{"compound": "a-GeSe", "system": "reaction Ge-Se + H2 → Ge-H + H-Se of one molecule with one Ge-Se bond, at one 2.38 Å bond picked as typical, with the attacked Ge bonded to 2 Se and 2 Ge, and the leaving Se to 2 Ge at an angle of 105° to the bond", "method": "r²SCAN+rVV10", "remark": "a learned potential made the glass", "zero-point contribution to the precursor-state energy (referenced to the gas-phase molecule and pristine glass) [eV]": 0.12, "zero-point energy correction to the reaction energy (relative to the free gas and the empty glass) [eV]": 0.13}